Calculated properties

WTiO4 (Cmmm) by PBE (remark: doubtful: it includes the strain energy of another functional's geometry) → ΔE_f -2.39 eV atom⁻¹
PrSm2NiO6 (Cmc21) by PBE+U → cell length a 9.153 Å, lattice parameter b 11.56 Å, unit-cell parameter c 5.587 Å